Crystal & Space group & System & Functional & Distance from Pd to its nearest atom (at the core, charge 0) [Å] & Löwdin charge of Pd (at the core, charge 0) [e] & Distance of its best site from the core's centre (charge 0) [Å] & Excess Voronoi volume of its best site in the clean core (charge 0) [%] \\
\hline
elemental silicon & Fd-3m & Pd on an interstitial site at the Shockley partial with a 90° angle between Burgers vector and dislocation line, Burgers vector 1/6⟨112⟩, line along ⟨110⟩, glide plane (111), core structure: glide set, with the single-period reconstruction, one defect per 15.4 Å of line & DFT (r2SCAN) & 2.43 & 0.42 & 1.2 & 2.9 \\